(11-20)-oriented ZnPdSr2 surface in R3m, 6.6 Å thick / r2SCAN+SOC / average DOS within approximately ±0.2 eV of the Fermi level: 0.598 states/eV per atom
AlNbTi in P63/mmc / r2SCAN+rVV10 / average DOS within approximately ±0.2 eV of the Fermi level: 0.416 states/eV per atom
(0 1 0)-oriented RuTi3 surface in Cmcm, 17.7 Å thick / HSE12s / average DOS within approximately ±0.2 eV of the Fermi level: 0.684 states/eV per atom
Zn4PtY5 in P4/mmm / HSEsol / average DOS within approximately ±0.2 eV of the Fermi level: 0.646 states/eV per atom
(10-10)-oriented AlAg5 surface in P-62m, 8.6 Å thick / HSE06 (remark: doubtful) / average DOS within approximately ±0.2 eV of the Fermi level: 0.259 states/eV per atom
(1 1 0)-oriented ZnAuPd2 surface in Fm-3m, 11.0 Å thick / WC / average DOS within approximately ±0.2 eV of the Fermi level: 0.261 states/eV per atom
Ir2YB2 in Fddd / HSE12 / average DOS within approximately ±0.2 eV of the Fermi level: 0.288 states/eV per atom
Ga3Pt2Mg4 in C2/m / WC / average DOS within approximately ±0.2 eV of the Fermi level: 0.258 states/eV per atom
NiGe4 in P4/nbm, (101) surface, 7.6 Å film / PBEsol (remark: doubtful) / average DOS within approximately ±0.2 eV of the Fermi level: 0.308 states/eV per atom
W3MoC4 in Imm2, (100) surface, 7.2 Å film / WC (remark: doubtful) / average DOS within approximately ±0.2 eV of the Fermi level: 0.370 states/eV per atom
TiRuRhZn in P4mm / PBEsol / average DOS within approximately ±0.2 eV of the Fermi level: 0.537 states/eV per atom / average v_F: 3.901 10⁵ m/s / modulus of rigidity (Hill average): 88.62 GPa / Hill Young's modulus E_H: 233.8 GPa / single-crystal elastic constant C11: 331.8 GPa / single-crystal elastic constant C12: 163.3 GPa
(0 0 1)-oriented Pt6Rh2Ru surface in C2/m, 7.8 Å thick / r2SCAN+SOC / average DOS within approximately ±0.2 eV of the Fermi level: 1.573 states/eV per atom